First-principles data

DFT-PBEsol gives In8SeS4Te3 (Cmm2, no. 35) (ε_[001] = -1.5%, uniaxial) a unit-cell edge length a of 6.786 Å, a unit-cell edge length b of 11.46 Å, a length of lattice vector c of 11.04 Å, a mass per unit volume of 5.834 g cm⁻³, a mean NN distance of 2.756 Å and a shortest bond length from In to its first coordination sphere of 2.499 Å.

DFT-PBE gives R-phase BiFeO3 (remark: not the ground state) a unit-cell edge length a of 5.570 Å, a length of lattice vector c of 13.87 Å, a mass per unit volume of 8.361 g cm⁻³, a mean NN distance of 2.060 Å, a shortest bond length from Bi to its first coordination sphere of 2.360 Å and a largest Bi–ligand distance in the first coordination shell of 2.473 Å. In the lab, it shows a = 5.578, c = 13.868 Å (rhombohedrally distorted perovskite, hexagonal setting) and a density of 8.4 g/cm³.